According to LAK on r2SCAN geometries, an O atom (bonded to 2 In and 2 Zn; 3.82 Å from the defect) at interstitial H (charge -1; as a hydroxyl; nearest metals In at 2.6 Å, In at 2.8 Å, Zn at 2.8 Å, In at 2.9 Å and Zn at 3.0 Å) in amorphous In-Ga-Zn-O (In:Ga:Zn = 4:2:3) (remark: such values missed their lab check; a learned potential made the glass; it may ionize in a larger cell; metals trap two of the electrons, and in HSE06 such forms are almost never as stable as charge +1) has a quadrupole coupling C_Q of ¹⁷O of 2.55 MHz.